compound & case & functional & remark & result \\
\hline
0.25 ML O(hcp)/Ru(0001)-(2×2) & surface Ru atom (bonded to 9 Ru, and to C of the adsorbate; 1.2 Å below the adsorbate-free surface's top heavy atom) beside the adsorbed product of the step Pt(MeCp)Me3 → C9H15Pt* + H* (Pt(MeCp)Me3 dissociates at a C-H bond of the ring's methyl), at a coverage of 0.99/nm² & PBEsol ΔSCF on r²SCAN+rVV10 geometries & its lab check passed, but had no case like this; the product may have lower forms & core-level Ru 3d5/2 binding energy (from the Fermi level, calibrated to one measured line) 279.61 eV; core-level Ru 3d5/2 binding-energy shift (relative to the substrate's own line) -0.38 eV \\
clean RuAl(110) & surface Ru atom (bonded to 6 Al and 4 Ru, and to Cl and Nb of the adsorbate; 0.2 Å above the adsorbate-free surface's top heavy atom) beside reacted NbCl5 (split into Cl3Nb (on Al and Ru) and 2 × Cl (on Al and Ru)), at a coverage of 1.00/nm² & RPBE ΔSCF on r²SCAN+rVV10 geometries & its lab check passed, but had no case like this; its calibration, in a metal, may not carry over; other products may be lower & core-level Ru 3d5/2 binding energy (from the Fermi level, calibrated to one measured line) 279.04 eV \\